| formula | symmetry | method | remark | result |
|---|---|---|---|---|
| ordered Mo0.25W0.75O3 | Cm | rev-vdW-DF2 | doubtful | harmonic average of the effective mass of holes over crystal directions 1.764 mₑ |
| MgGeAsP | I2_12_12_1 | HSE12 | - | harmonic average of the effective mass of holes over crystal directions 0.270 mₑ |
| Cd2Zn4S2TeSe3 | Cm | DFT-r2SCAN | - | harmonic average of the effective mass of holes over crystal directions 0.299 mₑ; energy relative to the composition-weighted average of CdZn2STe2 and CdZn2SSe2 in their P3m1 forms 5.504 meV/atom |
| Ir4As4Te3Se | R3 | HLE16 | - | harmonic average of the effective mass of holes over crystal directions 0.335 mₑ; median optical excitation energy 2.747 eV |